PET-OMat-S (machine-learned potential) gives orthorhombic MoRu$_7$ in Cmm2 a lowest q = 0 optical phonon frequency ν$_{opt}$ (minus sign if imaginary) of 121.0 1/cm.
SevenNet-l3i5 (machine-learned potential) gives triclinic Nb$_2$O$_8$Pd$_3$ in P$\bar{1}$ (remark: without LO-TO splitting) an ω$_{max}$(Γ) of 719 1/cm.
DD-RSH-CAM gives monoclinic SrO$_2$ (strontium peroxide) in C2/c a calculated E$_{gap}$ of 7.62 eV.
rVV10 gives monoclinic HfSe$_3$ (hafnium triselenide) in P2$_1$/m (-1.5% uniaxial strain along [010]) a lowest q = 0 optical phonon frequency ν$_{opt}$ (minus sign if imaginary) of 43.81 1/cm.